formula & symmetry & functional & remark & result \\
\hline
Rb$_{2}$KIrH$_{6}$ & Fm-3m, No. 225 & r2SCAN & - & volume per atom 15.6 Å3/atom \\
Sr2Zn2Sn & C2/m & r2SCAN & - & closest Zn–Zn contact distance 2.58 Å; shortest Zn–Sn bond length 2.79 Å; shortest Sr–Zn bond length 3.23 Å \\
NiPt$_{3}$ & P-6m2, No. 187 & r2SCAN & metallic, and in good metals electrons carry most of the heat & bulk/shear modulus ratio 4.49; longitudinal wave speed c$_{L}$ 4.11 km s⁻¹; shear wave velocity 1.71 km s⁻¹; Debye-averaged speed of sound 1.93 km s⁻¹; Debye temperature (Θ$_{D}$) 236 K; theoretical minimum κ$_{L}$ 0.71 W m-1 K-1 \\
C$_{16}$H$_{10}$AgClN$_{2}$O$_{4}$ & Pc, No. 7 & r2SCAN+SOC & - & hole-band spin splitting 2 meV; magnitude of the conduction-band spin splitting 0.00 meV \\
LiAc$_{2}$TcO$_{6}$ & P2$_{1}$/c, No. 14 & r2SCAN & - & average Bader charge of Li 0.90 e; average Bader charge of Ac 2.29 e; average Bader charge of Tc 2.26 e; average Bader charge of O -1.29 e \\
TmCoC & P4$_{2}$/mmc, No. 131 & r2SCAN & - & shortest Co–C bond length 1.80 Å; shortest Tm–C bond length 2.46 Å \\
CsNd$_{2}$Ag$_{3}$Te$_{5}$ & Cmcm, No. 63 & r2SCAN+rVV10 shifted to the HSE06 gap & 4f levels left out & computed onset–gap separation (E$_{onset}$ − E$_{gap}$) 0.50 eV; threshold energy for direct absorption of 10 per micrometer 2.40 eV; linear absorption coefficient (direct transitions, 589 nm) 3.3 per μm; photovoltaic efficiency limit of a 0.5 μm film from direct optical transitions 16.6 % \\
Er3InN & Pm-3m & r2SCAN & - & free-carrier plasma frequency 3.33 eV; RMS Fermi velocity 4.99 ×10⁵ m/s; resistivity–mean free path product (ρλ) 22.2 ×10⁻¹⁶ Ω m² \\